First-principles data

Within PBE, cubic Laves phase NpRu<sub>2</sub> is found to have an E<sub>f</sub> of 0.01 eV per atom. Within r2SCAN+rVV10, RbGaBr<sub>4</sub> (rubidium gallium bromide) [I4<sub>1</sub>/a] is found to have an E<sub>f</sub> of -1.35 eV per atom. Within r2SCAN, Li3Ga2H8(BH4) [P1] is found to have an E<sub>f</sub> of -0.21 eV per atom. Within r2SCAN+U, Ca<sub>4</sub>VO<sub>5</sub> (calcium vanadium oxide) [R-3m] is found to have an E<sub>f</sub> of -3.05 eV per atom. KPdF3 [Pnma] was studied in HSE06, where its E<sub>f</sub> equals -2.04 eV per atom. Within PBE, As1 Np2 Te1 [P4/mmm] is found to have an E<sub>f</sub> of -0.61 eV per atom. the Rb-Pt-Pb compound Rb<sub>2</sub>Pt<sub>4</sub>Pb<sub>3</sub> [Fmmm] was studied in r2SCAN+rVV10, where its E<sub>f</sub> equals 0.09 eV per atom. Within r2SCAN, LaSnF7 [Pmmn] is found to have an E<sub>f</sub> of -3.46 eV per atom. Within HSE06+D3, CdInGaTe<sub>4</sub> (cadmium indium gallium telluride) [I-4] is found to have an E<sub>f</sub> of -0.43 eV per atom. Within PBE, Br1 Cl2 F3 Sr3 [Pmmn] is found to have an E<sub>f</sub> of -3.19 eV per atom. Within PBE, the Y-Ni compound Y<sub>2</sub>Ni<sub>17</sub> [C2/m] is found to have an E<sub>f</sub> of -0.17 eV per atom. Within r2SCAN+U+rVV10, Na<sub>6</sub>VBr<sub>8</sub> (sodium vanadium bromide) [Fm-3m] is found to have an E<sub>f</sub> of -1.67 eV per atom. K<sub>2</sub>TlAc<sub>3</sub>Se<sub>6</sub> (potassium thallium actinium selenide) [C2/m] was studied in r2SCAN+rVV10, where its E<sub>f</sub> equals -1.95 eV per atom. C1 F2 N1 Sc3 [R3m] was studied in r2SCAN+rVV10, where its E<sub>f</sub> equals -2.56 eV per atom. Within r2SCAN, zirconium monohydride (ZrH) [R-3] is found to have an E<sub>f</sub> of -0.42 eV per atom. Within r2SCAN, Pb2Fe5O9 [P-3m1] is found to have an E<sub>f</sub> of -1.49 eV per atom. Within r2SCAN+U, Li2NiO3 [C2/m] (no spin) is found to have an E<sub>f</sub> of -1.60 eV per atom. KTaSe<sub>3</sub> (potassium tantalum selenide) [C222<sub>1</sub>] was studied in HSE06, where its E<sub>f</sub> equals -1.05 eV per atom. Within r2SCAN, potassium cyanide (KCN) [R-3m] is found to have an E<sub>f</sub> of -0.35 eV per atom. Experiment gives KCN (Fm-3m) a formation enthalpy of -113 kJ/mol (298 K). Within r2SCAN, CaMn2Pt2 [I4/mmm] is found to have an E<sub>f</sub> of -0.73 eV per atom. Within PBE, the Er-Co-Sn compound ErCoSn [Pnma] is found to have an E<sub>f</sub> of -0.48 eV per atom. Within r2SCAN+rVV10, BaRhSi (barium rhodium silicide) [P4/nmm] is found to have an E<sub>f</sub> of -0.83 eV per atom. CsKVF<sub>7</sub> (cesium potassium vanadium fluoride) [Pmmn] was studied in r2SCAN+U, where its E<sub>f</sub> equals -2.96 eV per atom. Within r2SCAN, Cd1 Ge1 Li2 Se4 [I-42m] is found to have an E<sub>f</sub> of -0.89 eV per atom. Within PBE, EuMoN<sub>3</sub> (europium molybdenum nitride) [Pm-3m] is found to have an E<sub>f</sub> of -0.55 eV per atom. Within r2SCAN+U, Fe<sub>3</sub>VO<sub>7</sub> (iron vanadium oxide) [R3m] is found to have an E<sub>f</sub> of -1.88 eV per atom. zirconium(IV) nitride (Zr<sub>3</sub>N<sub>4</sub>) [I4/mmm] was studied in PBE, where its E<sub>f</sub> equals -1.34 eV per atom. Ge1 Na3 O3 [R-3] was studied in r2SCAN, where its E<sub>f</sub> equals -1.77 eV per atom. F1 In1 O5 Te2 [C222<sub>1</sub>] was studied in r2SCAN, where its E<sub>f</sub> equals -1.50 eV per atom. RhTe<sub>4</sub> (rhodium telluride) [P2<sub>1</sub>/c] was studied in r2SCAN+rVV10, where its E<sub>f</sub> equals -0.25 eV per atom. Within PBE, Eu2TeCl2 [P-3m1] is found to have an E<sub>f</sub> of -2.12 eV per atom. the Th-Sc compound Th<sub>3</sub>Sc [Pm-3m] was studied in r2SCAN, where its E<sub>f</sub> equals 0.06 eV per atom.